Fe<sub>4</sub>CoNi<sub>3</sub> [P4mm, #99] by PET-OMat-S (machine-learned potential) => atomic volume 11.3 Å3/atom
ordered MnPS<sub>1.5</sub>Se<sub>1.5</sub> [R3, #146] by r²SCAN+rVV10 => lattice parameter along the a axis 6.198 Å, c-axis lattice parameter 19.69 Å, density ρ 3.840 g cm⁻³, average nearest-neighbour interatomic distance 2.209 Å, shortest Mn–neighbor distance in the first coordination shell 2.606 Å, longest Mn bond length in the first coordination shell 2.713 Å
Ti4CN3 [R-3m], on the lattice of Hf4CN3 by PBEsol => computed band gap E<sub>g</sub> 0.00 eV
ScGa<sub>3</sub>Al<sub>2</sub>P<sub>6</sub> [P3m1, #156] by PBEsol => lowest q = 0 optical phonon frequency ν<sub>opt</sub> (minus sign if imaginary) 20.25 1/cm, direction-averaged optical dielectric constant 9.851
Mg<sub>2</sub>AuCu<sub>3</sub> [R-3m, #166] by SevenNet-l3i5 (machine-learned potential) => enthalpy of formation -0.23 eV per atom
WFe [Cmmm, #65] by MACE-MPA-0 (machine-learned potential) => atomic volume 13.5 Å3/atom
LaLuAl<sub>2</sub>O<sub>6</sub> [P4/mmm, #123] by MACE-MPA-0+D3(BJ) (machine-learned potential) => enthalpy of formation -3.49 eV per atom
NiO [Fm-3m] by rVV10 (remark: not the ground state; doubtful) => electronic density of states near the Fermi level (within about 0.4 eV) 0.478 states/eV per atom
La2FeAlO6 [P4/mmm] by LDA => total density of states (TDOS) at E<sub>F</sub> 0.232 states/eV per atom, near-E<sub>F</sub> spin polarization -57.34 %, maximum local spin moment 1.823 μB
Fe<sub>2</sub>PtNi [Pmmm, #47] by PW91 => net spin moment 1.64 μB per atom
VPt<sub>2</sub>Se<sub>4</sub>Te<sub>2</sub> [C2/m, #12], under uniaxial strain of -0.8% in the [010] direction by PBE+D3(BJ) => longest Se bond length in the first coordination shell 2.567 Å, average transverse strain 0.306 %
La3ScO6 [P3m1] by SevenNet-0 (machine-learned potential) (remark: without LO-TO splitting) => top zone-centre optical mode 610 1/cm